{"compound": "F6PbRb2Zn", "space_group": "Fm-3m", "system": "P = 7.5 GPa", "method": "r2SCAN meta-GGA", "lattice parameter a [Å]": 8.583, "crystal density [g cm⁻³]": 5.857, "mean distance to the closest neighbouring atom [Å]": 2.218, "shortest bond length from Rb to its first coordination sphere [Å]": 3.040, "longest center-to-vertex distance in the Rb coordination polyhedron [Å]": 3.040, "volume change [%]": -9.204}
{"compound": "NiBiTe", "space_group": "Pmn21", "method": "r2SCAN meta-GGA", "lattice parameter a [Å]": 3.999, "unit cell dimension b [Å]": 5.425, "cell parameter along the c axis [Å]": 6.454, "crystal density [g cm⁻³]": 9.376, "mean distance to the closest neighbouring atom [Å]": 2.610}
{"compound": "Cd2HgS2Te", "space_group": "I-4m2", "method": "HSE06 hybrid DFT", "lattice parameter a [Å]": 4.348, "cell parameter along the c axis [Å]": 18.20, "crystal density [g cm⁻³]": 5.956, "mean distance to the closest neighbouring atom [Å]": 2.617}
{"compound": "Ca4O5Sr", "space_group": "C2/m", "method": "r2SCAN meta-GGA", "lattice parameter a [Å]": 11.43, "unit cell dimension b [Å]": 3.440, "cell parameter along the c axis [Å]": 8.451, "crystal density [g cm⁻³]": 3.765, "mean distance to the closest neighbouring atom [Å]": 2.378, "β (conventional cell) [°]": 119.5}